Crystal, Space group, Case, Method, Remark, top zone-centre optical mode [cm⁻¹]
TaWSi2As2, P4mm, -, DFT (PBEsol), without LO-TO splitting, 439
FrCsPb2F6, No. 225, -1.6% equibiaxial strain in (111), DFT (PBEsol), without LO-TO splitting, 425